Within r²SCAN, MoLaO₃ [Pnma] (transition: Néel) is found to have a ΔE (magnetically ordered → spin-disordered) of 85 meV per spin, a ratio of spin-disordered to spin-ordered local moment magnitude of 103 % and a pressure difference Δp (magnetically disordered minus ordered) of 0.8 GPa.